compound & symmetry & functional & net moment [μB/atom] \\
\hline
tetragonal HfVTe & P4/nmm, tetragonal & r²SCAN+rVV10 & 0.00 \\
K2SeS4 & C2/m & HSE06+D3 & 0.00 \\
cubic TaCo & Pm3̄m, cubic & r2SCAN meta-GGA & 0.93 \\
RbCrO2 & P63/mmc & r2SCAN meta-GGA & 0.00 \\
rhombohedral Ga₇Al₇BiAs₁₃ & R3, rhombohedral & r²SCANh & 0.00 \\
Te2O5 & P21 & r²SCANh & 0.00 \\
orthorhombic Hg₄SnSe₆ & C222, orthorhombic & r²SCAN+rVV10 & 0.00 \\
triclinic Hf₅Sn₇O₂₄ & P1, triclinic & r²SCAN+rVV10 & 0.00 \\
Hf6Ga3Ge5Si2Te2 & I-4m2 & r²SCAN+rVV10 & 0.00 \\
rhombohedral ZnCN₂ & R3̄m, rhombohedral & HSE06 hybrid DFT & 0.00 \\
monoclinic BaNbReO₇ & P2₁, monoclinic & r2SCAN meta-GGA & 0.00 \\
tetragonal Pb₁₉SnO₂₀ & P4, tetragonal & r2SCAN meta-GGA & 0.00 \\
rhombohedral Zn₁₅SiSe₆S₁₀ & R3m, rhombohedral & r²SCAN+rVV10 & 0.00 \\
triclinic Li₃Cu₃Zn₂Al₆SeS₁₃ & P1, triclinic & r2SCAN meta-GGA & 0.00 \\
tetragonal Zr₄Si₅Se₃ & P4mm, tetragonal & r2SCAN meta-GGA & 0.00 \\
trigonal InGa₃Sb₃As & P3m1, trigonal & r²SCAN+rVV10 & 0.00 \\
tetragonal SrLaAlVO₆ & I4̄m2, tetragonal & r²SCAN+U & 0.00 \\
rhombohedral YSbO₃ & R3̄, rhombohedral & r²SCAN+U & 0.00 \\
Ca16Ti15TeO48 & P1 & r²SCANh & 0.00 \\
Bi3Mn2SbSeS7 & Cm & r²SCAN+rVV10 & 0.00 \\
tetragonal Ni₈Pt₈B & I4/mmm, tetragonal & r2SCAN meta-GGA & 0.49 \\
HgS5 & P-4b2 & r²SCAN+rVV10 & 0.00 \\
rhombohedral CrZr₂VN₄ & R3̄m, rhombohedral & r2SCAN meta-GGA & 0.00 \\
orthorhombic Pd₂Ir₃Te₉ & Cmcm, orthorhombic & r2SCAN meta-GGA & 0.00 \\